r2SCAN gives a (11-20)-cut slab of Sc2AsSe (approximately 10 Å thick, {110} in cubic notation) a density of states N(E) averaged over approximately E_F ± 0.2 eV of 0.494 states/eV per atom.

r2SCAN predicts that hexagonal lanthanum rhodium germanide LaRhGe [P6_3/mmc] has a density of states N(E) averaged over approximately E_F ± 0.2 eV of 0.882 states/eV per atom.

HSEsol predicts that a (100)-oriented surface of monoclinic Ta2Mo intermetallic [C2/m] (slab thickness = 12.0 Å) (remark: doubtful) has a density of states N(E) averaged over approximately E_F ± 0.2 eV of 0.852 states/eV per atom.

r2SCAN gives a (110) film of LiNi2Si (about 10 Å thick, with Cu for the outermost Li) a density of states N(E) averaged over approximately E_F ± 0.2 eV of 0.518 states/eV per atom.

OFR2 predicts that a (100)-cut slab of YPdBC (slab thickness of about 9 Å, indexed in the ordered cell, Pd atoms nearest the surface replaced with Cu) has a density of states N(E) averaged over approximately E_F ± 0.2 eV of 0.317 states/eV per atom.

HSE12 gives tetragonal Mn4Co3Ni intermetallic [I4/mmm] a density of states N(E) averaged over approximately E_F ± 0.2 eV of 0.509 states/eV per atom, a spin polarization near the Fermi level of -70.79 % and a largest local spin magnetic moment μ_spin of 3.706 μ_B.

PBEsol+SOC gives UPt [R-3m] a density of states N(E) averaged over approximately E_F ± 0.2 eV of 2.416 states/eV per atom and a largest local spin magnetic moment μ_spin of 0.042 μ_B.

r2SCAN predicts that a (100)-oriented surface of tetragonal calcium iron nickel arsenide CaFeNiAs2 [I-4m2] (slab thickness = 4.0 Å) (remark: not the ground state) has a density of states N(E) averaged over approximately E_F ± 0.2 eV of 0.380 states/eV per atom, a spin polarization near the Fermi level of 3.67 % and a largest local spin magnetic moment μ_spin of 2.700 μ_B.

r2SCAN+SOC gives hexagonal ScAuIn intermetallic [P-6m2] a density of states N(E) averaged over approximately E_F ± 0.2 eV of 0.721 states/eV per atom and an average electron speed at the Fermi level of 4.324 10⁵ m/s.

r2SCAN gives a (110)-oriented surface of tetragonal ScV2 intermetallic [I4/mmm] (slab thickness = 11.2 Å) a density of states N(E) averaged over approximately E_F ± 0.2 eV of 1.072 states/eV per atom.

HSE06 gives trigonal Ir2RhCo3 intermetallic [P3m1] a density of states N(E) averaged over approximately E_F ± 0.2 eV of 0.509 states/eV per atom, a spin polarization near the Fermi level of -23.27 % and a largest local spin magnetic moment μ_spin of 2.170 μ_B.

optB88-vdW gives the (110) surface of TiTaWAl [P4mm] (11.5 Å film) a density of states N(E) averaged over approximately E_F ± 0.2 eV of 0.784 states/eV per atom.

PBEsol gives a (100)-oriented surface of tetragonal RhCo8 intermetallic [I4/mmm] (slab thickness = 3.7 Å) a density of states N(E) averaged over approximately E_F ± 0.2 eV of 1.561 states/eV per atom, a spin polarization near the Fermi level of -74.65 % and a largest local spin magnetic moment μ_spin of 1.925 μ_B.

r2SCAN+rVV10 predicts that the (110) surface of Hf2TiNi [P4/mmm] (8.8 Å film) has a density of states N(E) averaged over approximately E_F ± 0.2 eV of 1.161 states/eV per atom.

HSE06 gives a (100)-oriented surface of tetragonal Ag7Al intermetallic [I4/mmm] (slab thickness = 6.1 Å) a density of states N(E) averaged over approximately E_F ± 0.2 eV of 0.263 states/eV per atom.

HISS predicts that a (001)-oriented surface of monoclinic Pd8AuIn2 intermetallic [C2/m] (slab thickness = 12.1 Å) has a density of states N(E) averaged over approximately E_F ± 0.2 eV of 0.298 states/eV per atom.

HSE06+D3(BJ) gives a free-standing 2D crystal of rhombohedral tantalum selenide TaSe2 [R-3m] (layer count 4) a density of states N(E) averaged over approximately E_F ± 0.2 eV of 0.460 states/eV per atom.

r2SCAN+D3(BJ)-ATM predicts that monoclinic TaSn2SSe5 [Cm] has a density of states N(E) averaged over approximately E_F ± 0.2 eV of 0.192 states/eV per atom.

r2SCAN gives a (110)-oriented surface of tetragonal MgTaPt2 intermetallic [P4/mmm] (slab thickness = 6.1 Å) (remark: doubtful) a density of states N(E) averaged over approximately E_F ± 0.2 eV of 0.561 states/eV per atom.

r2SCAN+D4 predicts that a (001)-oriented surface of monoclinic AgZn4 intermetallic [C2/m] (slab thickness = 11.6 Å) has a density of states N(E) averaged over approximately E_F ± 0.2 eV of 0.251 states/eV per atom.

r2SCAN predicts that a (001)-oriented surface of monoclinic TiPt2Zn2 intermetallic [C2/m] (slab thickness = 13.3 Å) has a density of states N(E) averaged over approximately E_F ± 0.2 eV of 0.375 states/eV per atom.

LDA gives a (001) film of CaCo4Sn6 (about 9 Å thick (on the ordered crystal's own axes)) a density of states N(E) averaged over approximately E_F ± 0.2 eV of 0.456 states/eV per atom.

r2SCAN predicts that a (001)-oriented surface of orthorhombic cerium silver silicide CeAgSi2 [Cmcm] (slab thickness = 8.3 Å) has a density of states N(E) averaged over approximately E_F ± 0.2 eV of 1.818 states/eV per atom, a spin polarization near the Fermi level of 70.13 % and a largest local spin magnetic moment μ_spin of 0.738 μ_B.

PBEsol gives a (100) film of VCo4Ga3 (about 8 Å thick ({110} on the underlying cubic axes), with Cu for the outermost Co) a density of states N(E) averaged over approximately E_F ± 0.2 eV of 0.722 states/eV per atom, a spin polarization near the Fermi level of 14.79 % and a largest local spin magnetic moment μ_spin of 0.559 μ_B.